Calculated properties

Compound & System & Theory & Remark & Quadrupole coupling C_Q of ¹⁷O [MHz] & Field-gradient asymmetry η \\
\hline
amorphous form of InGaZnO4 & O atom (bonded to 2 In and 1 Ga; to 3 In and 1 Ga without the defect; 2.80 Å from the defect) at interstitial H (charge -1; as H on metal; nearest metals In at 1.7 Å, Ga at 1.9 Å, Ga at 2.9 Å, In at 3.4 Å and In at 3.5 Å) & r2SCAN meta-GGA & such values missed their lab check; a learned potential made the glass; usually not the lowest form at this charge & 4.59 & 0.45 \\